Simulation summary

r2SCAN predicts that orthorhombic ScZn$_2$Ga [No. 36] (nonmagnetic calculation) has an E$_f$ of -0.43 eV/atom.